1. otherwise hydrogen-terminated Si(110) surface, reaction GeCl2(g) → GeCl2* (addition to dangling bonds; the Ge atom bridges the two sites) at two bonded surface atoms (bare Si and bare Si), 1.25 nm² surface cell: r2SCAN+rVV10 Ge-Si distance at the transition state (a bond that the reaction forms, shorter of two) 2.56 Å, Ge-Si distance at the transition state (a bond that the reaction forms, longer of two) 3.31 Å, lower bound on the transition state's imaginary frequency 71 cm-1